We ran r²SCAN on Ta5Ga4 (P63/mcm, #193) and found that its optical absorption per unit volume of a small spherical particle in water between 400 and 700 nm is 13 μm²/μm³ and its optical absorption per unit volume of a small spherical particle in water between 700 and 1350 nm is 4.1 μm²/μm³. When Ca3PdIn3Si2 (P-62m) is calculated with r²SCAN, the optical absorption per unit volume of a small spherical particle in water between 400 and 700 nm is 17 μm²/μm³ and the optical absorption per unit volume of a small spherical particle in water between 700 and 1350 nm is 4.5 μm²/μm³.